Simulation summary

1. an SnS-type monolayer of SnGeSSe (Ge and S above, Sn and Se below), uniform polarization reversal at fixed lattice: r²SCAN (remark: not checked against measurements) transition barrier between opposite polarization states 633.67 meV per 4-atom cell